Crystal & Symmetry & Method & Remark & Result \\
\hline
Ru6GaAl5 & Immm & r2SCAN meta-GGA & - & 4d orbital population per Ru atom (occupied states) 7.6; occupied Ru 4d band center relative to the Fermi level -2.12 eV; 4s orbital population per Ga atom (occupied states) 0.9; occupied Ga 4s band center relative to the Fermi level -7.50 eV; 4p orbital population per Ga atom (occupied states) 2.1; occupied Ga 4p band center relative to the Fermi level -3.81 eV \\
PdIn & Pm-3m & r2SCAN meta-GGA & - & elastic stiffness constant C11 156 GPa; elastic stiffness constant C12 123 GPa; elastic stiffness constant C44 57.7 GPa \\
Mn3Ir & P4/mmm & r2SCAN meta-GGA & - & reflectivity (450 nm) 60 %; reflectivity (550 nm) 61 %; reflectivity (633 nm) 59 %; reflectivity (650 nm) 60 % \\
orthorhombic SrRu2Ge2 & Fddd & r2SCAN meta-GGA & - & calculated E_gap 0.00 eV \\
ScPtGe & Pnma & r2SCAN meta-GGA & - & density of states at the Fermi level with spin-orbit coupling 0.36 per eV per atom \\
tetragonal SrPd2Al2 & P4/nmm & r2SCAN meta-GGA & - & formation enthalpy -0.77 eV atom⁻¹ \\
orthorhombic SbAsTe3 & Pnma & r2SCAN+rVV10 shifted to the HSE06 gap & - & na(589 nm) 5.88; refractive index for 589 nm light polarised parallel to the b-axis 4.95; refractive index for 589 nm light polarised parallel to the c-axis 5.72 \\
monoclinic Rb2Nd(NO3)5·4H2O & Cc & HSE06 hybrid DFT & 4f levels left out & calculated E_gap 5.64 eV \\
tetragonal Rb2Ca2SbP & P4mm & r2SCAN+rVV10 & - & cell volume per atom 36.2 Å³/atom \\
triclinic Li4MnFe3(BO3)4 & P1 & r2SCAN+U shifted to the HSE06 gap & - & photon energy hν at the 1 per micron onset of direct absorption 3.83 eV; calculated absorption onset energy minus bandgap 0.22 eV; photon energy hν at the 10 per micron onset of direct absorption 6.18 eV; linear absorption coefficient (direct transitions, 589 nm) 0.00 per μm; maximum theoretical PV efficiency for a 0.5-micrometer-thick absorber (direct absorption only) 0.2 % \\
rhombohedral Bi2S3 & R-3c & r2SCAN shifted to the HSE06 gap + spin-orbit coupling & - & RI at 589 nm (polarization ⊥ c) 4.65; refractive index for 589 nm light polarised parallel to the c-axis 5.05 \\
trigonal MgZnPdF6 & P-31c & r2SCAN meta-GGA & - & bulk modulus B0 98 GPa \\
monoclinic LaMg9Al3 & C2/m & r2SCAN meta-GGA & - & elastic stiffness constant C44 45.1 GPa; elastic stiffness constant C55 31.0 GPa; elastic stiffness constant C66 33.1 GPa; elastic stiffness constant C15 0.1 GPa; elastic stiffness constant C25 -2.1 GPa; elastic stiffness constant C35 0.3 GPa \\
cubic Fr2NaNpCl6 & Fm-3m & r2SCAN+rVV10 & - & magnetic moment per atom 0.40 μ_B/atom \\
SrAg3As2 & C2/m & r2SCAN meta-GGA & - & average Bader volume per Sr atom 19.4 Å³; average Bader volume per Ag atom 19.5 Å³; average Bader volume per As atom 25.6 Å³ \\
monoclinic C12H13BrO3 & P2_1 & HSE06 hybrid DFT & - & calculated minimum direct energy gap 5.16 eV; calculated band-gap energy (incl. SOC) 5.15 eV \\